Calculated properties

At the HSEsol level, the (100) facet of In<sub>2</sub>Sn<sub>5</sub> intermetallic (No. 71) (film 6.7 angstroms in thickness) (remark: doubtful: it includes the strain energy of another functional's geometry) shows an E<sub>surf</sub> of 0.34 J/m^2.
According to DFT (LDA), the (110) facet of CaScZnGa intermetallic (No. 216) (film 9.7 angstroms in thickness) (remark: doubtful: it includes the strain energy of another functional's geometry) has an E<sub>surf</sub> of 1.27 J/m^2.